Simulation summary

cleavage of the Mg(NH<sub>2</sub>)–NH<sub>2</sub> bond in gas-phase Mg(NH<sub>2</sub>)<sub>2</sub> was studied in B2GP-PLYP-D3(BJ)//ωB97X-D3(BJ) (remark: not checked against measurements), where its bond cleavage energy at 0 K equals 3.55 eV.